| Crystal | Symmetry | Case | Method | Remark | ⁶⁹Ga quadrupole coupling constant [MHz] | Voronoi atomic spin population ρ [electrons] |
|---|---|---|---|---|---|---|
| wurtzite GaN | P63mc | N on Ga's site, charge -2, spin 1, about C1 symmetry, nucleus: Ga with 4 N at 1.93 to 1.96 Å, 5.55 Å from the atom with the most spin | r2SCAN on HSE06 geometries | the state is in doubt; the ground state is unsure | -4.62 | 0.003 |